DFT results

| Formula | Symmetry | Case | Functional | Surface energy per unit area [J/m2] |
|---|---|---|---|---|
| AuAsTe₄(010) slab | C2/m, No. 12 | 4.2 Å thin film | DFT (PBEsol) | 0.35 |